Simulation summary

trigonal NaInMoF$_{6}$ [P312, no. 149], keeping the NaInTiF$_{6}$ lattice by PET-OMat-S (machine-learned potential) => Hill shear modulus 9.43 GPa, modulus of elasticity (Hill average) 25.26 GPa, elastic tensor component C$_{11}$ 47.35 GPa, elastic tensor component C$_{12}$ 27.53 GPa, elastic tensor component C$_{13}$ 19.53 GPa, elastic tensor component C$_{33}$ 26.03 GPa
hexagonal NaInAsH [P6$_{3}$mc, no. 186] by MACE-MPA-0 (machine-learned potential) => Hill shear modulus 14.30 GPa, modulus of elasticity (Hill average) 35.88 GPa, elastic tensor component C$_{11}$ 58.08 GPa, elastic tensor component C$_{12}$ 19.36 GPa, elastic tensor component C$_{13}$ 13.47 GPa, elastic tensor component C$_{33}$ 27.43 GPa
monoclinic MoSn$_{2}$S$_{4}$Se$_{2}$ [C2/m, no. 12] by rev-vdW-DF2 => density of states within about 0.2 eV of the Fermi energy 0.460 states/eV per atom, spin polarisation of the electronic states near the Fermi level 34.31 %, largest local spin magnetic moment μ$_{spin}$ 0.644 μB
triclinic C$_{10}$H$_{6}$Cl$_{2}$N$_{2}$S$_{2}$ [P$\bar{1}$, no. 2], P = 4 GPa by evGW0@r²SCAN => calculated lowest direct band-gap energy E$_{dir}$ 4.065 eV
orthorhombic Y$_{5}$ScIn$_{2}$O$_{2}$ [Amm2, no. 38] by r2SCAN (remark: doubtful: it includes the strain energy of another functional's geometry) => formation enthalpy -1.56 eV per atom
trigonal MgZnMo$_{2}$P$_{4}$ [P$\bar{3}$m1, no. 164] by r2SCAN => cell volume per atom 15.9 Å³/atom
tetragonal Pt$_{2}$Si [I4/mmm, no. 139] by HSEsol => density of states within about 0.2 eV of the Fermi energy 0.204 states/eV per atom, ⟨v$_{F}$⟩ 12.70 10⁵ m/s
orthorhombic RbTe [Pbam, no. 55] by PBEsol (remark: without LO-TO splitting) => highest optical phonon frequency at Γ 157 cm⁻¹
rhombohedral La$_{2}$Te$_{2}$S [R$\bar{3}$m, no. 166], +3% (0001) biaxial strain by HSE06+D3 => electron effective mass m* 0.66 m0
Ti2Mo5Co [Pmmm] by PBEsol => longest Co bond length in the first coordination shell 3.112 angstrom
hexagonal Zr$_{6}$IrSb$_{2}$ [P$\bar{6}$2m, no. 189], +2.4% (0001) biaxial strain by MACE-MPA-0 (machine-learned potential) => energy relative to the unstrained structure 13.64 meV atom⁻¹, average in-plane stress (tensile positive) 4.036 GPa
trigonal CSi$_{5}$ [P3m1, no. 156] by r2SCAN => cell volume per atom 16.7 Å³/atom
hexagonal Sc$_{3}$CoGa [P6$_{3}$/mmc, no. 194] by PBEsol => formation enthalpy -0.33 eV per atom
monoclinic RbAlS$_{2}$ [C2/c, no. 15] by HSE06 => cell volume per atom 29.2 Å³/atom
Sb3AlN2As2 [P3m1] by HSE06 => calculated bandgap 0.46 eV
Al2CuInO5 [P3m1], on the lattice of Sc2CuInO5 by HSE06 (remark: doubtful: the k-mesh, or the interpolation on it, may be too coarse) => net spin moment 0.01 μ_B/atom
Mo2Co5Rh [Amm2], +3% biaxial strain in the (010) plane by PBEsol => net spin moment 0.24 μ_B/atom
tetragonal CuTi$_{2}$Sb$_{3}$ [P$\bar{4}$m2, no. 115] by r2SCAN => elastic tensor component C$_{33}$ 170.3 GPa, elastic tensor component C$_{44}$ 46.12 GPa, polycrystalline Poisson's ratio ν (Hill average) 0.269, speed of sound (longitudinal, polycrystalline) 4.859 km/s, transverse wave speed c$_{T}$ in a polycrystalline solid 2.733 km/s, Debye characteristic temperature from elastic data 334.9 K
cubic Ta$_{3}$MoC$_{4}$ [Pm$\bar{3}$m, no. 221] by PBEsol => formation enthalpy -0.49 eV per atom
triclinic C$_{10}$H$_{24}$Cu$_{2}$N$_{4}$O$_{8}$ [P$\bar{1}$, no. 2] by LDA+U (remark: not the ground state) => net spin moment 0.04 μ_B/atom
orthorhombic RbKC$_{2}$O$_{2}$ [Cmcm, no. 63], +3% uniaxial strain parallel to [010] by LDA (remark: doubtful) => orientationally averaged effective hole mass (harmonic average) 2.696 m0
monoclinic Fr$_{3}$CuAg$_{2}$P$_{2}$ [C2/m, no. 12] by HSE06 => calculated lowest direct band-gap energy E$_{dir}$ 1.950 eV, orientationally averaged effective hole mass (harmonic average) 0.882 m0
cubic Fe$_{12}$Co$_{3}$Ni [Pm$\bar{3}$m, no. 221] by HSE06 (remark: doubtful: it includes the strain energy of another functional's geometry) => formation enthalpy -0.15 eV per atom
orthorhombic MgCd$_{2}$SnO$_{4}$ [Imm2, no. 44], P = 20 GPa by r2SCAN => cell volume per atom 12.0 Å³/atom
IrCuAl [Imma] by PBEsol => formation enthalpy -0.23 eV per atom
Mn3Fe2Co [Cm] by MEAM (force field) => B$_{0}$ 159 GPa
monoclinic Ag$_{2}$ZnSnSe$_{2}$Te$_{2}$ [C2, no. 5] by r2SCAN => ⟨d$_{NN}$⟩ (Sn site, 4-fold coordination) 2.688 angstrom
ZrMo3S2Te6 [P3m1], on the lattice of TiMo3S2Te6 by r²SCAN+rVV10 => calculated bandgap 0.00 eV
PbS2 [P42/nmc] by r²SCAN+D3(BJ) (remark: doubtful: it relaxed to a cell whose proportions differ from the given one's by over 8%) => cell volume per atom 26.6 Å³/atom
NdPd2Pb2 [I4/mmm, #139] by PBEsol (remark: not the ground state; doubtful: a reported test of magnetic order or of stability may not show what is said of it) => net spin moment 0.74 μ_B/atom
monoclinic AuCuO [P2$_{1}$/m, no. 11], -1% (100) biaxial strain by PBEsol => calculated lowest direct band-gap energy E$_{dir}$ 0.150 eV
In2B2N3As [Imm2] by r2SCAN (remark: doubtful: it includes the strain energy of another functional's geometry) => formation enthalpy 0.05 eV per atom